First-principles data

formula & case & functional & remark & calculated mean energy of the majority-spin Nb d level in the gap above the valence band edge [eV] & calculated majority-spin in-gap Nb d level, bottom relative to E$_{VBM}$ [eV] & calculated highest energy of the majority-spin Nb d-like gap state above the top of the valence band [eV] & occupation of the majority-spin Nb d level in the band gap [%] & Nb site-projected fraction of the majority-channel Nb d-like gap level [%] \\
\hline
Nb_Mg-doped MgZnO$_{2}$ (Pmc21) at 12.5% site fraction, 2.6×10²¹ Nb/cm³ & ordered-alloy model without spin-orbit coupling, periodic arrangement of neutral dopant atoms, undoped bulk r2SCAN cell dimensions & TASK on r2SCAN geometries & not checked against measurements & 3.53 & 3.50 & 3.56 & 100 & 79 \\